[r²SCAN with half a core hole] amorphous In-Zn oxide (In:Zn = 1:2), O atom (neighbours Zn at 1.92 Å (which has 4 O), Zn at 1.95 Å (4 O), In at 2.09 Å (6 O); 3.96 Å from the defect) at an O vacancy (charge 0; the missing O was bonded to 2 In and 2 Zn; nearest metals In at 1.5 Å, Zn at 1.9 Å, In at 2.6 Å, Zn at 3.0 Å and Zn at 3.0 Å) (remark: such values missed their lab check; a learned potential made the glass): shift of the onset of the O K-edge absorption (relative to the same atom without the defect) = -0.16 eV, shift of the centroid of the O K-edge absorption (relative to the same atom without the defect) = 0.10 eV
[r²SCAN with a full core hole] a-Ga-Zn-O (cation ratio Ga:Zn = 1:5), O atom (neighbours Ga at 1.88 Å (which has 4 O), Zn at 1.96 Å (4 O), Zn at 2.09 Å (4 O), Zn at 2.18 Å (4 O); 2.66 Å from the defect) at an O vacancy (charge +2; the missing O was bonded to 1 Ga and 2 Zn; nearest metals Zn at 2.3 Å, Zn at 2.6 Å, Zn at 2.7 Å, Zn at 2.7 Å and Ga at 3.1 Å) (remark: such values missed their lab check; a learned potential made the glass; includes a lasting rearrangement of the glass): shift of the onset of the O K-edge absorption (relative to the same atom without the defect) = -0.16 eV, shift of the centroid of the O K-edge absorption (relative to the same atom without the defect) = 0.24 eV
[LAK with a full core hole on r²SCAN geometries] a-In-Zn-O (cation ratio In:Zn = 2:1), O atom (neighbours In at 2.04 Å (which has 5 O), In at 2.10 Å (5 O), In at 2.10 Å (5 O); 3.03 Å from the defect) at an O vacancy (charge +2; the missing O was bonded to 4 In and 1 Zn; nearest metals Zn at 2.3 Å, In at 2.4 Å, In at 2.4 Å, In at 2.5 Å and In at 2.8 Å) (remark: such values missed their lab check; a learned potential made the glass; includes a lasting rearrangement of the glass): shift of the onset of the O K-edge absorption (relative to the same atom without the defect) = -0.59 eV, shift of the centroid of the O K-edge absorption (relative to the same atom without the defect) = 0.12 eV
[r²SCAN with a full core hole] reduced-density amorphous InGaZnO₄ (ρ = 5.53 g cm⁻³), O atom (neighbours Ga at 1.85 Å (which has 4 O), Ga at 1.87 Å (4 O), In at 2.21 Å (5 O); 2.94 Å from the defect) at an O vacancy (charge 0; the missing O was bonded to 2 In and 1 Ga; nearest metals Ga at 1.8 Å, In at 1.8 Å, In at 2.7 Å, Ga at 2.9 Å and Zn at 3.3 Å) (remark: such values missed their lab check; a learned potential made the glass): shift of the onset of the O K-edge absorption (relative to the same atom without the defect) = -0.17 eV, shift of the centroid of the O K-edge absorption (relative to the same atom without the defect) = 0.12 eV
[LAK with a full core hole on r²SCAN geometries] a-In-Ga-O (cation ratio In:Ga = 2:1), O atom (of a hydroxyl; neighbours In at 2.19 Å (which has 6 O), In at 2.23 Å (6 O), In at 2.40 Å (5 O); H at 0.980 Å; 0.98 Å from the defect) at interstitial H (charge +1; as a hydroxyl; nearest metals In at 2.6 Å, In at 2.6 Å, In at 2.9 Å, In at 3.2 Å and Ga at 3.4 Å) (remark: such values missed their lab check; a learned potential made the glass): shift of the onset of the O K-edge absorption (relative to the same atom without the defect) = 1.84 eV, shift of the centroid of the O K-edge absorption (relative to the same atom without the defect) = 0.44 eV
[r²SCAN with half a core hole] amorphous InGaZnO_x (In/Ga/Zn molar ratio 2/3/1), O atom (neighbours Ga at 1.87 Å (which has 4 O), Zn at 1.89 Å (4 O), In at 2.15 Å (6 O), In at 2.20 Å (6 O); 3.97 Å from the defect) at an O vacancy (charge 0; the missing O was bonded to 1 In and 2 Ga; nearest metals In at 1.3 Å, Ga at 1.8 Å, Ga at 2.4 Å, In at 3.3 Å and Zn at 3.5 Å) (remark: such values missed their lab check; a learned potential made the glass): shift of the onset of the O K-edge absorption (relative to the same atom without the defect) = 0.47 eV, shift of the centroid of the O K-edge absorption (relative to the same atom without the defect) = 0.04 eV
[r²SCAN with half a core hole] a-In-Ga-O (cation ratio In:Ga = 1:2), O atom (neighbours Ga at 1.85 Å (which has 4 O), Ga at 1.90 Å (5 O), In at 2.11 Å (5 O); 2.6 Å from the defect) at an O vacancy (charge +2; the missing O was bonded to 3 Ga; nearest metals Ga at 1.8 Å, Ga at 2.1 Å, Ga at 2.8 Å, In at 3.1 Å and Ga at 3.5 Å) (remark: such values missed their lab check; a learned potential made the glass): shift of the onset of the O K-edge absorption (relative to the same atom without the defect) = 0.42 eV, shift of the centroid of the O K-edge absorption (relative to the same atom without the defect) = 0.27 eV
[r²SCAN with a full core hole] amorphous Ga-Zn oxide (Ga:Zn = 2:1), O atom (of those within 4 Å) whose 1s level changes most at an O vacancy (charge +2) (remark: such values missed their lab check; a learned potential made the glass; some sites include a lasting rearrangement of the glass): shift of the onset of the O K-edge absorption (relative to the same atom without the defect, mean over the 9 sites where it's bonded to 3 Ga) = 0.28 eV, shift of the onset of the O K-edge absorption (relative to the same atom without the defect, mean over the 3 sites where it's bonded to 3 Ga and 1 Zn) = -0.50 eV, shift of the onset of the O K-edge absorption (relative to the same atom without the defect, mean over the 3 sites where it's bonded to 1 Ga and 3 Zn) = 0.07 eV, shift of the centroid of the O K-edge absorption (relative to the same atom without the defect, mean over 34 sites) = -0.15 eV, shift of the centroid of the O K-edge absorption (relative to the same atom without the defect, lowest of 34 sites) = -0.96 eV, shift of the centroid of the O K-edge absorption (relative to the same atom without the defect, highest of 34 sites) = 0.59 eV
[LAK with a full core hole on r²SCAN geometries] amorphous Ga-Zn oxide (Ga:Zn = 5:1), O atom (neighbours Ga at 1.89 Å (which has 3 O), Ga at 1.98 Å (5 O), Ga at 2.06 Å (5 O); 3.02 Å from the defect) at an O vacancy (charge 0; the missing O was bonded to 3 Ga and 1 Zn; nearest metals Ga at 1.4 Å, Ga at 1.8 Å, Zn at 2.6 Å, Ga at 2.8 Å and Ga at 3.5 Å) (remark: such values missed their lab check; a learned potential made the glass; includes a lasting rearrangement of the glass): shift of the onset of the O K-edge absorption (relative to the same atom without the defect) = -0.42 eV, shift of the centroid of the O K-edge absorption (relative to the same atom without the defect) = -0.13 eV
[r²SCAN with half a core hole] amorphous InGaZnO_x (In/Ga/Zn molar ratio 3/2/1), O atom (neighbours Ga at 1.84 Å (which has 4 O), Zn at 1.96 Å (4 O), In at 2.04 Å (4 O); 2.72 Å from the defect) at an O vacancy (charge +2; the missing O was bonded to 2 In and 1 Zn; nearest metals In at 2.3 Å, In at 2.6 Å, Zn at 2.8 Å, Ga at 2.9 Å and Ga at 3.4 Å) (remark: such values missed their lab check; a learned potential made the glass): shift of the onset of the O K-edge absorption (relative to the same atom without the defect) = -0.55 eV, shift of the centroid of the O K-edge absorption (relative to the same atom without the defect) = -0.27 eV
[LAK with a full core hole on r²SCAN geometries] amorphous InGaZnO_x (In/Ga/Zn molar ratio 4/2/3), O atom (neighbours Ga at 1.89 Å (which has 4 O), Zn at 1.97 Å (4 O), In at 2.13 Å (5 O), In at 2.21 Å (5 O); 2.91 Å from the defect) at an O vacancy (charge +2; the missing O was bonded to 1 In, 1 Ga and 2 Zn; nearest metals Zn at 2.1 Å, In at 2.5 Å, Ga at 2.6 Å, Zn at 2.7 Å and Zn at 3.5 Å) (remark: such values missed their lab check; a learned potential made the glass; includes a lasting rearrangement of the glass): shift of the onset of the O K-edge absorption (relative to the same atom without the defect) = 0.95 eV, shift of the centroid of the O K-edge absorption (relative to the same atom without the defect) = 0.18 eV
[LAK with a full core hole on r²SCAN geometries] amorphous In-Ga-Zn oxide (In:Ga:Zn = 2:1:3), O atom (neighbours Zn at 2.00 Å (which has 4 O), In at 2.12 Å (5 O), In at 2.20 Å (4 O), Zn at 2.27 Å (5 O); 2.88 Å from the defect) at an O vacancy (charge 0; the missing O was bonded to 3 In and 1 Zn; nearest metals Zn at 1.9 Å, In at 1.9 Å, In at 2.1 Å, In at 2.3 Å and Ga at 3.3 Å) (remark: such values missed their lab check; a learned potential made the glass): shift of the onset of the O K-edge absorption (relative to the same atom without the defect) = -0.84 eV, shift of the centroid of the O K-edge absorption (relative to the same atom without the defect) = 0.06 eV
[r²SCAN with a full core hole] amorphous In-Zn oxide (In:Zn = 1:5), O atom (neighbours Zn at 1.96 Å (which has 4 O), Zn at 1.98 Å (4 O), Zn at 2.13 Å (4 O), In at 2.17 Å (5 O); 2.84 Å from the defect) at an O vacancy (charge 0; the missing O was bonded to 4 Zn; nearest metals Zn at 1.7 Å, Zn at 1.9 Å, Zn at 2.1 Å, Zn at 2.8 Å and Zn at 2.9 Å) (remark: such values missed their lab check; a learned potential made the glass; it may ionize in a larger cell): shift of the onset of the O K-edge absorption (relative to the same atom without the defect) = 0.23 eV, shift of the centroid of the O K-edge absorption (relative to the same atom without the defect) = 0.01 eV
[r²SCAN with half a core hole] amorphous Ga-Zn oxide (Ga:Zn = 1:1), O atom (of a hydroxyl; neighbours Zn at 1.96 Å (which has 4 O), Zn at 2.04 Å (4 O), Zn at 2.12 Å (4 O); H at 0.979 Å; 0.98 Å from the defect) at interstitial H (charge +1; as a hydroxyl; nearest metals Zn at 2.4 Å, Zn at 2.4 Å, Zn at 2.6 Å, Ga at 2.7 Å and Zn at 2.7 Å) (remark: such values missed their lab check; a learned potential made the glass; includes a lasting rearrangement of the glass): shift of the onset of the O K-edge absorption (relative to the same atom without the defect) = 1.87 eV, shift of the centroid of the O K-edge absorption (relative to the same atom without the defect) = 1.72 eV
[r²SCAN with a full core hole] a-In-Ga-O (cation ratio In:Ga = 3:1), O atom (of a hydroxyl; neighbours In at 2.29 Å (which has 6 O), In at 2.40 Å (6 O), In at 2.44 Å (6 O); H at 0.981 Å; 0.98 Å from the defect) at interstitial H (charge +1; as a hydroxyl; nearest metals In at 2.5 Å, In at 2.7 Å, In at 2.9 Å, In at 3.2 Å and In at 3.3 Å) (remark: such values missed their lab check; a learned potential made the glass): shift of the onset of the O K-edge absorption (relative to the same atom without the defect) = 1.82 eV, shift of the centroid of the O K-edge absorption (relative to the same atom without the defect) = 1.25 eV
[LAK with a full core hole on r²SCAN geometries] amorphous InGaZnO_x (In/Ga/Zn molar ratio 1/4/1), O atom (of those within 4 Å) whose 1s level changes most at an O vacancy (charge +2) (remark: such values missed their lab check; a learned potential made the glass; most sites include a lasting rearrangement of the glass): shift of the onset of the O K-edge absorption (relative to the same atom without the defect, mean over the 4 sites where it's bonded to 2 Ga and 1 Zn) = -0.55 eV, shift of the onset of the O K-edge absorption (relative to the same atom without the defect, mean over the 11 sites where it's bonded to 3 Ga) = 0.01 eV, shift of the onset of the O K-edge absorption (relative to the same atom without the defect, mean over the 3 sites where it's bonded to 1 Ga and 2 Zn) = -0.24 eV, shift of the onset of the O K-edge absorption (relative to the same atom without the defect, mean over the 3 sites where it's bonded to 2 In and 2 Ga) = -0.53 eV, shift of the onset of the O K-edge absorption (relative to the same atom without the defect, mean over the 5 sites where it's bonded to 1 In and 2 Ga) = -0.30 eV, shift of the onset of the O K-edge absorption (relative to the same atom without the defect, mean over the 3 sites where it's bonded to 1 In, 1 Ga and 1 Zn) = -0.22 eV
[r²SCAN with half a core hole] amorphous InGaZnO_x (In/Ga/Zn molar ratio 2/1/1), O atom (neighbours Ga at 1.83 Å (which has 4 O), Zn at 2.04 Å (4 O), In at 2.13 Å (5 O), Zn at 2.32 Å (4 O); 2.01 Å from the defect) at an O vacancy (charge +2; the missing O was bonded to 1 In, 1 Ga and 2 Zn; nearest metals Zn at 1.9 Å, In at 2.4 Å, Zn at 2.8 Å, Ga at 2.8 Å and Ga at 3.6 Å) (remark: such values missed their lab check; a learned potential made the glass; includes a lasting rearrangement of the glass): shift of the onset of the O K-edge absorption (relative to the same atom without the defect) = 0.58 eV, shift of the centroid of the O K-edge absorption (relative to the same atom without the defect) = -0.46 eV
[LAK with a full core hole on r²SCAN geometries] a-In-Zn-O (cation ratio In:Zn = 1:3), O atom (neighbours Zn at 1.89 Å (which has 3 O), Zn at 2.06 Å (4 O), Zn at 2.06 Å (4 O), In at 2.25 Å (5 O); 1.57 Å from the defect) at an O vacancy (charge +2; the missing O was bonded to 1 In and 3 Zn; nearest metals Zn at 2.1 Å, Zn at 2.1 Å, In at 2.5 Å, Zn at 2.8 Å and In at 3.3 Å) (remark: such values missed their lab check; a learned potential made the glass): shift of the onset of the O K-edge absorption (relative to the same atom without the defect) = 0.20 eV, shift of the centroid of the O K-edge absorption (relative to the same atom without the defect) = 0.14 eV
[LAK with a full core hole on r²SCAN geometries] a-In-Zn-O (cation ratio In:Zn = 5:1), O atom (neighbours Zn at 2.05 Å (which has 5 O), In at 2.14 Å (5 O), In at 2.17 Å (6 O), In at 2.17 Å (5 O); 3.39 Å from the defect) at an O vacancy (charge +2; the missing O was bonded to 3 In and 1 Zn; nearest metals Zn at 1.3 Å, In at 2.3 Å, In at 2.4 Å, In at 2.9 Å and Zn at 3.2 Å) (remark: such values missed their lab check; a learned potential made the glass; includes a lasting rearrangement of the glass): shift of the onset of the O K-edge absorption (relative to the same atom without the defect) = -0.29 eV, shift of the centroid of the O K-edge absorption (relative to the same atom without the defect) = -0.07 eV
[LAK with a full core hole on r²SCAN geometries] a-Ga-Zn-O (cation ratio Ga:Zn = 1:2), O atom (neighbours Zn at 1.95 Å (which has 4 O), Zn at 1.98 Å (4 O), Zn at 2.01 Å (4 O), Zn at 2.02 Å (3 O); 3.26 Å from the defect) at an O vacancy (charge 0; the missing O was bonded to 4 Zn; nearest metals Zn at 1.5 Å, Zn at 1.6 Å, Zn at 1.9 Å, Zn at 2.2 Å and Zn at 3.1 Å) (remark: such values missed their lab check; a learned potential made the glass): shift of the onset of the O K-edge absorption (relative to the same atom without the defect) = -0.40 eV, shift of the centroid of the O K-edge absorption (relative to the same atom without the defect) = -0.05 eV
[LAK with a full core hole on r²SCAN geometries] amorphous In-Zn oxide (In:Zn = 1:1), O atom (neighbours In at 2.14 Å (which has 5 O), In at 2.15 Å (4 O), In at 2.16 Å (4 O); 1.53 Å from the defect) at an O vacancy (charge +2; the missing O was bonded to 4 In; nearest metals In at 1.7 Å, In at 2.5 Å, In at 2.7 Å, In at 2.7 Å and Zn at 3.5 Å) (remark: such values missed their lab check; a learned potential made the glass; the structure isn't a minimum in HSE06): shift of the onset of the O K-edge absorption (relative to the same atom without the defect) = 0.02 eV, shift of the centroid of the O K-edge absorption (relative to the same atom without the defect) = -0.11 eV
[r²SCAN with half a core hole] amorphous form of Ga₂O₃, O atom (neighbours Ga at 1.89 Å (which has 4 O), Ga at 1.91 Å (4 O), Ga at 2.01 Å (5 O); 1.68 Å from the defect) at an O vacancy (charge +2; the missing O was bonded to 3 Ga; nearest metals Ga at 1.6 Å, Ga at 2.0 Å, Ga at 2.1 Å, Ga at 3.6 Å and Ga at 3.6 Å) (remark: such values missed their lab check; a learned potential made the glass; includes a lasting rearrangement of the glass): shift of the onset of the O K-edge absorption (relative to the same atom without the defect) = 0.40 eV, shift of the centroid of the O K-edge absorption (relative to the same atom without the defect) = -0.38 eV
[r²SCAN with half a core hole] amorphous InGaZnO_x (In/Ga/Zn molar ratio 10/1/1), O atom (of a hydroxyl; neighbours Zn at 1.99 Å (which has 5 O), In at 2.25 Å (6 O), In at 2.33 Å (5 O); H at 0.988 Å; 0.99 Å from the defect) at interstitial H (charge +1; as a hydroxyl; nearest metals Zn at 2.5 Å, In at 2.8 Å, In at 2.9 Å, In at 2.9 Å and In at 3.0 Å) (remark: such values missed their lab check; a learned potential made the glass): shift of the onset of the O K-edge absorption (relative to the same atom without the defect) = 2.24 eV, shift of the centroid of the O K-edge absorption (relative to the same atom without the defect) = 1.66 eV